formula; space group; system; functional; remark; highest optical phonon frequency at Γ [1/cm]
Bi₂Ca₂SSr₂; No. 139; uniaxial strain ∥ [001]: -1.5%; PBEsol; without LO-TO splitting; 391